BN in F-43m, Mg on B's site next to a vacancy of N, charge +1, spin 1/2, about C3v symmetry, nucleus: B with 4 N at 1.55 to 1.57 Å, 2.56 Å from the atom with the most spin, mean of 3 alike by PBEsol on HSE06 geometries (remark: the sign means little, as η is near 1) -> C$_Q$(¹¹B) -0.38 MHz
magnesium monoxide in No. 225, B replacing Mg neighboring N replacing O, charge -1, spin 1/2, about Cs symmetry, nucleus: B with 1 N at 1.42 Å, 1 O at 1.50 Å and 1 Mg at 2.38 Å, part of the defect and with the most spin by HSE (remark: this charge is never the stable one) -> C$_Q$(¹¹B) 3.51 MHz, η$_{EFG}$ 0.80, Voronoi spin population of the atom 0.665 electrons, s contribution to the site's PAW-sphere spin magnetisation 0.150 electrons, net p-electron spin within the atom's projector augmented-wave sphere 0.255 electrons